Calculated properties

According to rev-vdW-DF2, the reaction 1/2 [RhCl(CO)2]2(g) + 1/2 HCOOH(g) → Rh(s) + 1/2 CO2(g) + 2 CO(g) + HCl(g) (remark: this method missed its lab check, putting depositions too far uphill) has a reaction Gibbs energy at 200 °C with all gaseous species at partial pressures of 1 bar of -0.15 eV and a reaction Gibbs energy at 300 °C with all gaseous species at partial pressures of 1 bar of -0.49 eV.